With rev-vdW-DF2, we obtain for the transition state for diffusion of S into the Si-terminated C49-TiSi2(021) surface (axes a < c < b, 1.2 S atoms/nm², between its most stable site up to 2.37 Å deep and that 2.37 to 4.73 Å deep) (remark: the real surface would probably be partly covered by its own adatoms) a height of S above the clean surface's top atoms of -4.26 Å, a distance from S to the nearest Ti of 2.11 Å, a distance from S to the nearest Si of 2.28 Å and a Bader charge of S of -1.35 e.